We ran r2SCAN meta-GGA on Pt2Ge [I4/mmm, tetragonal] and found that its volume is 16.6 Å³ per atom.
We ran PET-OMat-S (machine-learned potential) on HfZrCoNi [Amm2, orthorhombic] ((001) biaxial strain, ε = +1%) and found that its volume is 16.3 Å³ per atom.
We ran DFT (PBEsol) on ordered Ba0.5Sr0.5Te [P4/mmm, tetragonal] and found that its volume is 39.1 Å³ per atom.
We ran r2SCAN+D3(BJ) on ScSbSe3 [P21/m, monoclinic] and found that its volume is 26.2 Å³ per atom.